* ordered Ba<sub>0.5</sub>Ca<sub>0.5</sub>NbO<sub>3</sub> [P4/mmm], +0.75% [100] uniaxial strain: optB88-vdW (remark: doubtful) DOS within ~0.2 eV of E<sub>F</sub> 0.251 states/eV per atom
* ordered In<sub>0.5</sub>Ga<sub>0.5</sub>As<sub>0.5</sub>Sb<sub>0.5</sub> [R3m], +3.6% (0001) biaxial strain, out-of-plane dimension fixed: r²SCAN DOS within ~0.2 eV of E<sub>F</sub> 0.090 states/eV per atom
* ordered PdGe<sub>0.25</sub>Si<sub>0.75</sub> [Pm], ε<sub>biax</sub> = +2.4% in the (001) plane: WC DOS within ~0.2 eV of E<sub>F</sub> 0.233 states/eV per atom
* TaNbN2 [P3m1]: r²SCAN DOS within ~0.2 eV of E<sub>F</sub> 0.224 states/eV per atom, ⟨v<sub>F</sub>⟩ 3.326 10⁵ m/s
* EuGe2-type calcium disilicide [P-3m1]: GGA-PBEsol DOS within ~0.2 eV of E<sub>F</sub> 0.203 states/eV per atom, ⟨v<sub>F</sub>⟩ 6.557 10⁵ m/s
* InBPSb [Pmm2]: AM05 DOS within ~0.2 eV of E<sub>F</sub> 0.452 states/eV per atom, ⟨v<sub>F</sub>⟩ 6.866 10⁵ m/s
* ordered W<sub>0.5</sub>Mo<sub>0.5</sub>Ge<sub>0.5</sub>Si<sub>1.5</sub> [Cm], +3% (001) biaxial strain, out-of-plane dimension fixed: GGA-PBEsol DOS within ~0.2 eV of E<sub>F</sub> 0.154 states/eV per atom, energy relative to the unstrained structure 38.63 meV atom⁻¹, average in-plane normal stress (+ tensile, − compressive) 13.99 GPa
* ordered HgTe<sub>0.5</sub>S<sub>0.5</sub> [R-3m]: GGA-PBEsol DOS within ~0.2 eV of E<sub>F</sub> 0.513 states/eV per atom, ⟨v<sub>F</sub>⟩ 5.947 10⁵ m/s
* Sc<sub>2</sub>RuFeO<sub>6</sub> [R3]: GGA-PBEsol DOS within ~0.2 eV of E<sub>F</sub> 0.584 states/eV per atom, spin polarisation near the Fermi level 44.41 %, largest local magnetic moment (spin contribution) 3.611 Bohr magnetons
* Be<sub>3</sub>SbBi [Pmm2]: revPBE+D3(BJ) DOS within ~0.2 eV of E<sub>F</sub> 0.117 states/eV per atom
* TiMoSe<sub>4</sub> [P-6m2], +0.75% shear, axes [0001] and [11-20]: PBE+D3(BJ) (remark: doubtful) DOS within ~0.2 eV of E<sub>F</sub> 0.229 states/eV per atom
* MnVO<sub>2</sub>S<sub>2</sub> [Pm]: GGA-PBEsol DOS within ~0.2 eV of E<sub>F</sub> 0.545 states/eV per atom, spin polarisation near the Fermi level 0.70 %, largest local magnetic moment (spin contribution) 2.735 Bohr magnetons